Compound & Symmetry & observed & Theory & Result \\
\hline
D022 Mn3Ge & - & saturation moment per atom 0.23 μB (D0_22, 298 K, composition Mn3.4Ge) & PBE & net magnetic moment μ 0.2 Bohr magnetons per atom \\
Cs1 F4 Mn1 & P4/n, #85 & - & r²SCAN & E_form -3.0 eV/atom \\
Cu4 Mn3 P3 & Cmcm, #63 & - & r²SCAN+rVV10 & density 6.62 g/cm3; energy relative to the most stable decomposition products 0 meV per atom; cohesive energy 4.11 eV/atom; N(EF) 0.17 per eV per atom \\
Li1 Mg2 Pt1 & Fm-3m, #225 & - & r²SCAN & E_form -0.7 eV/atom \\